Calculated properties

Compound  Space group  Theory  Energy of mixing from Ni3Sn4 and Pd3Sn4 in the C2/m structure [meV/atom]
NiPd2Sn4  P1  MACE-MPA-0 (machine-learned potential)  10.72